crystal & case & method & remark & result \\
\hline
a free-standing (001) film of 6 cation layers cut from monoclinic (P21/c) HfO2 & with 1 H2O taken up on each face per 26 Å² cell & LDA on r2SCAN+rVV10 geometries & not checked against measurements & relative energy ΔE taking the bulk m-phase (P21/c) and isolated H$_{2}$O at 0 K as zero 107.1 meV per cation \\
slab model of the orthorhombic Pca21 Hf$_{0.5}$Zr$_{0.5}$O$_{2}$ (010) surface (free-standing, 6 cation layers) & P ∥ c, alternating Hf/Zr planes, 2 H$_{2}$O(ads)/27 Å² on each face & one-shot HSE06 on r2SCAN+rVV10 orbitals and geometries & not checked against measurements & relative energy ΔE taking the bulk m-phase (P21/c) and isolated H$_{2}$O at 0 K as zero 59.8 meV per cation; ΔE$_{bulk}$ of the parent phase relative to the m-phase (P21/c) 66.1 meV per cation \\